First-principles data

| Formula | Space group | Case | Functional | Remark | Result |
|---|---|---|---|---|---|
| ordered Hf0.5Zr0.5O2 | Cmmm | Pd_{Zr} | r2SCAN meta-GGA | this charge state isn't settled | Bader charge of the Pd atom (defect charge +2) 1.51 e |
| ordered In0.25Al0.75P | P-43m | Pd_{Al}, an ordered alloy | r2SCAN meta-GGA | - | Bader charge of the Pd atom (defect charge +2) 0.02 e; Bader charge of the Pd atom (defect charge +1) 0.01 e; Bader charge of the Pd atom (defect charge 0) 0.01 e; Bader charge of the Pd atom (defect charge -2) -0.10 e |
| Al7BN8 | Cm | Pd on B's site, an ordered alloy | r2SCAN meta-GGA | - | Bader charge of the Pd atom (defect charge +2) 0.98 e; Bader charge of the Pd atom (defect charge +1) 0.88 e; Bader charge of the Pd atom (defect charge -2) 0.23 e; Bader charge of the Pd atom (defect charge -3) -0.25 e |
| ordered Ga0.125Al0.875N | Cm | Pd_{i}, an ordered alloy | r2SCAN meta-GGA | - | Bader charge of the Pd atom (defect charge -2) -0.49 e |
| rhombohedral lithium metaniobate | R3c | Pd_{i} | r2SCAN meta-GGA | the guest may have taken a host atom's site | Bader charge of the Pd atom (defect charge +4) 1.52 e; Bader charge of the Pd atom (defect charge +3) 1.30 e; Bader charge of the Pd atom (defect charge +2) 1.07 e; Bader charge of the Pd atom (defect charge 0) 0.34 e |